Calculated properties

formula, space group, system, theory, electron work function [eV]
TiNb₂C (10-10), P6₃/mmc, 13.3 Å film, r²SCAN+SOC, 3.46